Simulation summary

At the rev-vdW-DF2//r²SCAN+rVV10 level, the removal of one surface atom as SiF4(g) on silicon (100)-(2×1) with a single hydrogen on each dimer atom, after 5.1 H per nm² are replaced by fluorine (cell area 1.18 nm²) (remark: not checked against measurements; an upper bound) shows an E_rem, lowest value among the sites found, any ligands sourced from the surface of 4.02 eV.
According to GGA-PBEsol, vacancy-compensated La-doped HfO₂ (monoclinic, P21/c) with 6.25% La on cation sites and 1.56% vacancies on O sites (polar-phase (111) in-plane lattice, ε_∥ = +1%, this phase in its lowest-energy epitaxial orientation, single quasirandom Hf₃₀La₂O₆₃ supercell) (remark: not checked against measurements) has a pseudocubic short-axis length of 4.945 Å, an intermediate pseudocubic lattice parameter of 5.104 Å and a largest pseudocubic lattice parameter of 5.302 Å.
According to r²SCAN+rVV10, a 2-atom Co cluster on TiN(111) capped by 1 ML NH occupying the N sites of the following layer (most stable structure located, not reacted with the substrate) (remark: this method missed its lab check; rests on an intact structure that is metastable against reacting with the surface; an idealized termination) has an island binding energy per atom with respect to well-separated adatoms (> 0 if bound) of 0.07 eV, an energy cost of splitting off one atom as an isolated adatom of 0.14 eV and a cluster binding energy per atom with respect to atoms in vacuum (> 0 if bound) of 3.10 eV.
According to RPBE on rescaled r²SCAN geometries, interstitial C (Cᵢ) diffusion in ScAl₃ (space group Pm3̄m) (remark: not checked against measurements) has a migration energy for three-dimensional diffusion excluding zero-point energy of 1.76 eV and a migration energy E_m for three-dimensional diffusion including r2SCAN ZPE of 1.73 eV.
According to optB88-vdW//r²SCAN+rVV10, dimethylbis(methylcyclopentadienyl)hafnium adsorbed on a full inhibitor layer of aniline (bound by aniline → C6H6N* + ½ H2; 2.0 per nm²) on clean tungsten (110) surface (supercell area of 1.48 nm²) (remark: not checked against measurements) has an energy of molecular adsorption, with negative values meaning bound of -1.17 eV.
According to r²SCAN on r²SCAN+rVV10 geometries, the reaction B-N + H2 → B-H + H-N of one molecule with one B-N bond in a-BN (sp²) (at one 1.51 Å bond selected for low transition-state and product energies, attacked B coordinated by 3 N, leaving N by 3 B, B–N–B angles of 105° and 135° to the breaking bond) (remark: not checked against measurements; the glass is a bond-switching model) has an initial-state energy (molecule next to the bond) referenced to the free gas and the bare glass of 0.20 eV.
At the ωB97M-V//ωB97X-D3(BJ) level, the reaction SiFBr₂I⁺(g) → SiBr₂I⁺(g) + F(g) (remark: not checked against measurements) shows a ΔE of dissociation at 0 K of 3.89 eV.
According to rev-vdW-DF2, the reaction CH3CCHC(CH)O* → CH3CCHC(C)O* + H* on Mo(321) (remark: not checked against measurements) has a reaction energy E_rxn, non-interacting separate adsorbates of -0.62 eV.
According to HSE06, a substitutional Co impurity at the Zr site (Co_Zr) in monoclinic ZrO₂ (space group P2₁/c) (total spin moment of 4 μB in the +1 charge state and 5 μB in the 0 charge state) (remark: the same atoms are lower as another defect; the spin is unsure; the host also self-traps holes; such energies were too low in their lab check) has a vertical optical transition energy for hole ionization at q = +1 of 1.71 eV.
At the r²SCAN level, Cd substituting for Ru at the (101̄1) coherent twin boundary in Ru (space group P6₃/mmc) shows a Bader charge of Cd at the tighter fault-plane site of 0.20 e, a first-neighbour distance of Cd at the tighter site in the fault plane of 2.625 Å, a Bader charge of Cd far from the fault of 0.26 e, a nearest-neighbor distance of Cd far from the fault of 2.716 Å and a relaxation volume far from the fault of 5.0 Å³.
According to r²SCAN, polar o-ZrO₂ with 6.25% of the cations replaced by Si ((001) film, -2% epitaxial strain, one Zr₃₀Si₂O₆₄ SQS supercell) (remark: not checked against measurements) has a one third of the trace of the static dielectric tensor at fixed strain of 26.2, a κ along the surface normal of the film (static, fixed strain) of 32.6, a mean electronic dielectric constant of 4.92, a static relative permittivity ε_r along the long axis a at constant strain of 19.3, a constant-strain static dielectric constant, b-axis component of 26.8 and an ε_33^S (static, polar axis c) of 32.6.
At the rev-vdW-DF2 level, the reaction Al(CH3CH(CH2)CH3)(Me-amd)* → Al(Me-amd)* + CH3CH(CH2)CH3* on Al-terminated RuAl(100) (Me-amd: N,N'-dimethylacetamidinate) (remark: the barrier may be far too high, as the path may not begin at the reactant's lowest pose) shows a d_TS(Al-C), breaking bond of 3.65 Å, a transition-state imaginary-mode wavenumber with immobile slab atoms, sign dropped of 163 cm⁻¹, a net Bader charge on the adsorbate in the activated complex of -1.19 e and a ZPE correction to the forward barrier of -0.06 eV.
At the RPBE//rev-vdW-DF2 level, the elementary step SiHF* → SiF* + H* at the Si/Ti-terminated (0001) surface of Ti₅Si₃ (remark: the program warned about an electronic state; the barrier may be too low, as DFT didn't follow the whole path) shows an activation energy from the adsorbed reactant of 0.81 eV.
At the scalar-relativistic MP2 level, an isolated neutral Tc–W atom pair (lowest-lying state found, measured from the free-atom dissociation limit) (remark: not checked against measurements; lacks spin-orbit coupling, which matters here; less sure, as one determinant describes the pair poorly; far from CCSD(T), as second order isn't enough) shows an interaction energy at a separation of 1.8 Å of -7.078 eV.
At the RPBE level, interfacial Nb at coincident Mo(110)/TiN(001) (1 solute per 0.84 nm², 12:10 surface unit cell match, twist angle 26.2°, TiN strain -1.9% and -4.1%) (remark: not checked against measurements; an idealized interface, with no sites tried inside the TiN) shows an energy change on moving the solute from a substitutional site in bulk Mo to the most stable segregation site of -0.21 eV.
According to scalar-relativistic ωB97M-V, an isolated pair of neutral Kr and Rb atoms (lowest electronic state found, relative to the separate atoms) (remark: not checked against measurements) has an interaction energy at a separation of 0.7 Å of 676.6 eV, an interaction energy at a separation of 0.8 Å of 425.2 eV, an interaction energy at a separation of 0.9 Å of 282.6 eV, an interaction energy at a separation of 1 Å of 193.7 eV, an interaction energy at a separation of 1.1 Å of 134.7 eV and an interaction energy at a separation of 1.2 Å of 95.59 eV.